{"formula": "SnZn3", "sg": "No. 221", "case": "using the SnNi3 cell parameters", "xc": "PBEsol", "bulk modulus B [GPa]": 307}
{"formula": "Ba2CaSeO6", "sg": "No. 225", "xc": "MACE-MPA-0 (machine-learned potential)", "bulk modulus B [GPa]": 97}
{"formula": "SrCa4Bi2O2", "sg": "No. 25", "xc": "SevenNet-0+D3(BJ) (machine-learned potential)", "bulk modulus B [GPa]": 53}
{"formula": "InGa6N7", "sg": "No. 160", "xc": "MACE-MPA-0 (machine-learned potential)", "bulk modulus B [GPa]": 148}
{"formula": "BaZrN2", "sg": "No. 122", "xc": "r²SCAN", "bulk modulus B [GPa]": 86}
{"formula": "BaCa3Te4", "sg": "No. 65", "xc": "HSE06", "bulk modulus B [GPa]": 37}
{"formula": "In2Ti2O7", "sg": "No. 12", "xc": "SevenNet-l3i5 (machine-learned potential)", "bulk modulus B [GPa]": 121}
{"formula": "PbCdSn2Se4", "sg": "No. 2", "xc": "PET-MAD-S 1.6 (machine-learned potential)", "bulk modulus B [GPa]": 52}
{"formula": "Ta2Ag2C", "sg": "No. 166", "xc": "r²SCAN", "bulk modulus B [GPa]": 160}
{"formula": "Zr3MoC4", "sg": "No. 139", "xc": "PET-OMAD-S (machine-learned potential)", "bulk modulus B [GPa]": 239}
{"formula": "In4Al3NP6", "sg": "No. 160", "xc": "PET-OMat-S (machine-learned potential)", "bulk modulus B [GPa]": 72}
{"formula": "ScTa3", "sg": "No. 225", "xc": "AM05", "bulk modulus B [GPa]": 163}
{"formula": "LiNbIrAl", "sg": "F-43m", "xc": "PET-OMat-S+D3(BJ) (machine-learned potential)", "bulk modulus B [GPa]": 183}
{"formula": "Fe2CdSi", "sg": "P4/mmm", "xc": "r²SCAN", "remark": "doubtful: it relaxed to a cell whose proportions differ from the given one's by over 8%", "bulk modulus B [GPa]": 122}
{"formula": "Ba2Ag2Pd2Sb3", "sg": "No. 119", "xc": "PBEsol", "bulk modulus B [GPa]": 62}
{"formula": "Ti6NO", "sg": "R-3", "xc": "PBEsol", "bulk modulus B [GPa]": 165}
{"formula": "La2Mn2CSi2", "sg": "No. 12", "xc": "PET-OMat-S (machine-learned potential)", "bulk modulus B [GPa]": 95}
{"formula": "Y3Ga2PbGe", "sg": "No. 8", "xc": "HSE06", "bulk modulus B [GPa]": 71}
{"formula": "Ba3Ga2O6", "sg": "No. 139", "xc": "SevenNet-l3i5+D3(BJ) (machine-learned potential)", "bulk modulus B [GPa]": 99}
{"formula": "Ru2CoAl", "sg": "P4/mmm", "xc": "PBEsol", "bulk modulus B [GPa]": 248}
{"formula": "PtCu5Al4", "sg": "No. 156", "xc": "SevenNet-l3i5 (machine-learned potential)", "bulk modulus B [GPa]": 126}
{"formula": "YRu2Hg3", "sg": "No. 191", "case": "using the YRu2Zn3 cell parameters", "xc": "PBEsol", "bulk modulus B [GPa]": 348}
{"formula": "Mg5RhCu", "sg": "No. 123", "case": "using the Mg5RhAg cell parameters", "xc": "AM05", "bulk modulus B [GPa]": 50}
{"formula": "Ag2CdS2", "sg": "No. 14", "xc": "r²SCAN", "bulk modulus B [GPa]": 68}